Calculated properties

We ran r2SCAN meta-GGA on Al on B's site next to B on N's site in h-BN (P63/mmc) (remark: Al_B–B_N(+3) may not be converged) and found that its (3+/2+) defect level above the top of the valence band is 0.21 eV. We ran DD-RSH-CAM on a vacancy on the oxygen sublattice ($\mathrm{V_{O}}$) in Al4 Ba1 O7 (Pnma) (site 8d at 0.11 0.61 0.65) (remark: further charges may be stable) and found that its (2+/0) defect level above the top of the valence band is 5.65 eV and its (2+/0) defect level below the bottom of the conduction band is 2.71 eV. When tantalum-site titanium ($\mathrm{Ti_{Ta}}$) in F7 Sr1 Ta1 (P2$_{1}$/m) is calculated with HSE06 hybrid DFT, the (1+/0) defect level above the top of the valence band is 0.57 eV, the donor ionization energy (1+/0) is 7.27 eV, the acceptor ionization energy (0/1-) is 2.06 eV, the (0/1-) defect level below the bottom of the conduction band is 5.78 eV, the (1-/2-) defect level above the top of the valence band is 7.35 eV and the (1-/2-) defect level below the bottom of the conduction band is 0.50 eV. We ran r2SCAN with HSE06 band edges on O vacancy in NaRhZrO4 (Imma) (site 8h at 0 0.05 0.25) (remark: further charges may be stable) and found that its acceptor ionization energy (0/1-) is 1.82 eV, its (0/1-) defect level below the bottom of the conduction band is 1.26 eV, its (1-/2-) defect level above the top of the valence band is 2.43 eV and its (1-/2-) defect level below the bottom of the conduction band is 0.65 eV. We ran HSE06 hybrid DFT on oxygen-site fluorine ($\mathrm{F_{O}}$) in Au1 I4 Na1 O12 (P1) (site 1a at 0.85 0.34 0.55) and found that its (1+/0) defect level above the top of the valence band is 2.51 eV, its donor ionization energy (1+/0) is 1.09 eV, its acceptor ionization energy (0/1-) is 2.99 eV and its (0/1-) defect level below the bottom of the conduction band is 0.60 eV. We ran HSE06 hybrid DFT on palladium-site vanadium in Ca2 O4 Pd1 (Pbam) and found that its (1+/0) defect level above the top of the valence band is 1.14 eV and its donor ionization energy (1+/0) is 1.30 eV. When C on N's site next to Ti on Al's site in wurtzite AlN (P63mc) is calculated with r2SCAN meta-GGA (remark: C_N–Ti_Al(+4) may not be converged), the (4+/1+) defect level above the top of the valence band is -0.68 eV. We ran HSE06 hybrid DFT on scandium-site zirconium ($\mathrm{Zr_{Sc}}$) in Sb3 Sc1 Te6 (R-3m) (remark: further charges may be stable) and found that its (1+/0) defect level above the top of the valence band is 0.83 eV and its donor ionization energy (1+/0) is 0.20 eV. When an antimony interstitial ($\mathrm{Sb_{i}}$) in Al1 Ga1 Sb2 (R3m) is calculated with HSE06 hybrid DFT (remark: further charges may be stable), the (1+/1-) defect level above the top of the valence band is 0.67 eV and the (1+/1-) defect level below the bottom of the conduction band is 0.38 eV. We ran r2SCAN+rVV10 with HSE06 band edges on the hydrogen interstitial ($\mathrm{H_{i}}$) in Bi1 In3 S4 (Cc) and found that its (1+/0) defect level above the top of the valence band is 1.19 eV and its donor ionization energy (1+/0) is 0.01 eV. We ran HSE06 hybrid DFT on selenium-site arsenic ($\mathrm{As_{Se}}$) in Se5 Te1 (C2) (site 2b at 0 0.95 0.5) and found that its (1+/1-) defect level above the top of the valence band is 0.51 eV and its (1+/1-) defect level below the bottom of the conduction band is 0.86 eV. When a vacancy on the titanium sublattice ($\mathrm{V_{Ti}}$) in Li3 S4 Ti1 Tl1 (P-43m) is calculated with r2SCAN+rVV10 with HSE06 band edges (remark: further charges may be stable), the (2-/4-) defect level above the top of the valence band is 3.35 eV and the (2-/4-) defect level below the bottom of the conduction band is 0.25 eV. When the hydrogen interstitial ($\mathrm{H_{i}}$) in corundum-type Mg$_{4}$Ta$_{2}$O$_{9}$ (P-3c1) is calculated with r2SCAN with HSE06 band edges, the (1+/1-) defect level above the top of the valence band is 3.99 eV and the (1+/1-) defect level below the bottom of the conduction band is 1.96 eV. When oxygen-site chlorine ($\mathrm{Cl_{O}}$) in Ba1 Bi2 O4 (C2/m) (site 4i at 0.34 0 0.58) is calculated with HSE06 hybrid DFT (remark: further charges may be stable), the (1+/0) defect level above the top of the valence band is 3.69 eV and the donor ionization energy (1+/0) is 0.03 eV. When a vacancy on the fluorine sublattice ($\mathrm{V_{F}}$) in F7 Nb1 Sn1 (P2$_{1}$/m) (site 2e at 0.38 0.25 0.42) is calculated with HSE06 hybrid DFT (remark: By its imaginary polar vibration the perfect crystal would distort at 0 K, and these numbers are for the undistorted form), the (1+/0) defect level above the top of the valence band is 3.19 eV and the donor ionization energy (1+/0) is 1.24 eV. We ran r2SCAN with HSE06 band edges on scandium-site cobalt ($\mathrm{Co_{Sc}}$) in O6 Sb1 Sc1 Sr2 (P2$_{1}$/c) (remark: further charges may be stable) and found that its acceptor ionization energy (0/1-) is 2.28 eV, its (0/1-) defect level below the bottom of the conduction band is 3.42 eV, its (1-/2-) defect level above the top of the valence band is 4.95 eV and its (1-/2-) defect level below the bottom of the conduction band is 0.75 eV.